At the r²SCAN on HSE06 geometries level, interstitial Pt in alpha-quartz SiO2 (space group P3221) (charge +1, spin 1/2, about C2 symmetry, nucleus: O with 2 Si at 1.61 to 1.62 Å, 3.28 Å from the atom with the most spin, mean of 2 alike) (remark: in a test radical the isotropic part was over 25% off the all-electron value) shows an isotropic part of the ¹⁷O hyperfine tensor of -0.72 MHz and a ¹⁷O anisotropic HFCC A$_{aniso}$ (A∥ = A$_{iso}$ + 2A_aniso) of -0.46 MHz.
According to optB88-vdW//r²SCAN+rVV10, the reaction MoO2Cl2 → MoOCl2* + O* at a full inhibitor layer of acetic acid (bound by AcOH → C2H3O2* + ½ H2; 7.6 per nm²), less one molecule per cell, on pristine Ru(0001) (1.57 nm² supercell) (remark: not checked against measurements) has a reaction energy to the adsorbed products, relative to the separated reactants of -0.27 eV.
At the PBEsol on rescaled r²SCAN geometries level, the Mg-S complex formed by replacing two Cu atoms with one Mg and one S in Cu (space group Fm-3m) (108-site cell, d$_{pair}$ = 3.48 Å, site-to-site distance 3.57 Å, 4 host neighbors in common) (remark: the same calculation in r2SCAN missed its lab check on indium's pairs in Cu and Ag) shows a pair binding energy (positive when binding is favorable) of -0.022 eV.
According to LC-ωPBE-D3(BJ)/SMD//B3LYP-D4, the cleavage of the Si–N bond by aqueous F⁻ in the Si(CH$_3$)$_3$-NHSiH$_3$ cluster model of SiCN (with 3 extra water molecules treated explicitly, 1 mol L⁻¹ etchant, direct pathway involving no adduct) (remark: this method missed its lab check; ωB97M-V's Si-N barriers are far below those from measured etch rates) has a Gibbs energy of activation at 25 °C taken as the largest increase from the reactants or any preceding minimum of 110.2 kJ/mol and a base-10 logarithm of the per-bond Eyring rate in s⁻¹ at 25 °C and an etchant concentration of 1 mol L⁻¹ of -6.5.
At the B2GP-PLYP-D3(BJ)//ωB97X-D3(BJ) level, the gas-phase dissociative electron attachment e⁻ + Ta(OH) → Ta + OH⁻ (remark: not checked against measurements; includes a large, rough spin-orbit shift; spin-contaminated; an atom's spin-orbit lowering may be too small) shows a thermodynamic energy threshold E$_{thr}$ at 0 K of 2.95 eV.
According to LDA, an antiparallel-stacked HfS$_2$ bilayer in the AbC AcB configuration (-2% in-plane biaxial strain, sites labeled bottom to top, uppercase for anions and lowercase for cations) (remark: not checked against measurements) has an interlayer separation measured between the facing planes of atoms of 2.876 Å, an electrostatic potential step Δφ across the slab (vacuum above minus below) of 97.1 mV, a rigid-layer shear (C) mode frequency of 13.2 cm^-1, a layer-breathing mode (LBM) frequency for rigid layers of 33.4 cm^-1 and an electrostatic potential offset Δφ of the upper layer relative to the lower (averaged over atomic positions) of 80.3 mV.
According to LAK on r²SCAN geometries, a Ga atom (bonded to 5 O; to 4 O without the defect; 3.38 Å from the defect) at interstitial H (charge -1; as H on metal; nearest metals Zn at 1.7 Å, In at 1.9 Å, Ga at 2.4 Å, Zn at 3.2 Å and In at 3.3 Å) in amorphous In-Ga-Zn oxide (In:Ga:Zn = 3:1:2) (remark: such values missed their lab check; a learned potential made the glass; usually not the lowest form at this charge) has a NQCC C_Q for Ga-71 of 15.2 MHz.
At the ωB97M-V//ωB97X-D3(BJ) level, gaseous In(iPr) (name: isopropylindium) (remark: not checked against measurements) shows an EA_ad of 0.22 eV.
According to ωB97X-D3(BJ), the transition state of the gas-phase reaction Hf(N(CH3)2)3Cp + cyclo[NHSiH2NHSiH2] → Hf(cyclo[NSiH2NHSiH2])(N(CH3)2)3 + CpH (singlet path; second reactant: a molecular model of a silazane ring of two Si; surface modeled: silicon nitride) has a magnitude of the imaginary vibrational frequency of 1289 cm^-1 and an overall charge on the first reactant's atoms by Hirshfeld (stockholder) partitioning of 0.02 e.
According to HISS, a substitutional nitrogen impurity (N_O) in low-density (4.75 g cm⁻³) amorphous InGaZnO$_4$ (remark: a learned potential made the glass; not checked against measurements, and a related check on crystals missed; a single hole may be bound too weakly) has a standard deviation over sites of the effective correlation energy U of 0.72 eV.
According to DD-PBE0, Cl on O's site in amorphous In-Ga-Zn oxide (In:Ga:Zn = 1:2:1) (at an O site originally bonded to Ga at 1.84 Å, Ga at 1.93 Å, In at 2.10 Å, Zn at 2.30 Å) (remark: a learned potential made the glass; not checked against measurements; one site in one model; includes a lasting rearrangement of the glass) has a ΔE$_{rxn}$ of O vacancy filling (½Cl$_2$ reference, charge 0 → +1, E$_F$ = E$_C$, negative when favored) of -0.55 eV and a ΔE$_{rxn}$ of O vacancy filling (½Cl$_2$ reference, charge +2 → +1, E$_F$ = E$_C$, negative when favored) of -2.17 eV.
According to PBE0-D3(BJ)/SMD//B3LYP-D4, the NH$_3$-promoted aqueous-phase hydrolysis of the Si-O linkage in the SiF$_3$-OSiH$_3$ cluster representing SiO$_2$ (associative pathway, 3 additional explicit waters, etchant concentration 1 mol/L) (remark: this method missed its lab check; no saddle was found, so a constrained structure stands in for it; in ωB97M-V/SMD it lies below a neighboring minimum, so is no barrier from that side) has a ΔG of TS1 for Si-O bond formation at 25 °C with respect to the separate reactants of 31.2 kJ/mol.
At the r2SCAN level, an In atom (bonded to 5 O; to 6 O without the defect; 2.53 Å from the defect) at an O vacancy (charge +2; the missing O was bonded to 2 In, 1 Ga and 1 Zn; nearest metals Ga at 2.3 Å, In at 2.3 Å, In at 2.5 Å, Zn at 2.7 Å and In at 3.6 Å) in non-crystalline In–Ga–Zn oxide with [In]:[Ga]:[Zn] = 4:1:1 (remark: not checked against measurements; a learned potential made the glass; includes a lasting rearrangement of the glass; without the cell's charged background, about 0.2 eV higher per unit of positive charge; with the core hole its sign may differ) shows an initial-state indium 1s core-electron binding energy minus its mean value in the film without defects of 0.05 eV and a change in the atom's initial-state In 1s binding energy on introducing the defect of 0.20 eV.
According to r2SCAN, carbon on the aluminum site at the (10-10) inversion domain boundary (IDB*) in AlN (space group P6$_3$mc) (q = +1) has a Bader charge of C at the site nearest the fault plane of 1.01 e, a nearest-neighbour distance of C at the site closest to the fault plane of 1.549 Å, a Bader charge on C in the bulk-like region far from the fault of 1.00 e and a C nearest-neighbour distance far from the fault plane of 1.569 Å.
According to a collision-limit estimate on r²SCAN-D4//PBE0-D3(BJ), the gas-phase reaction InCl2(NHEt) → InCl2 + NHEt (remark: not checked against measurements) has an upper limit of log10 k∞ (k∞ in s⁻¹) at 200 °C of -6.7, an upper limit of log10 k∞ (k∞ in s⁻¹) at 300 °C of -2.2 and an upper limit of log10 k∞ (k∞ in s⁻¹) at 400 °C of 1.0.
According to r²SCAN+rVV10, XeF2 adsorbed on Si0.5Ge0.5(100), with OH on each dimer's Si and H on its Ge, on alternate sides of the row (coverage 0.82 per nm², intact) (remark: one random arrangement of the alloy; at best metastable, as a reacted form is lower in r2SCAN+rVV10) has a Bader net charge on the adsorbed molecule or its fragments of -0.01 e and a vacuum-level change caused by the adsorbate of 0.13 eV.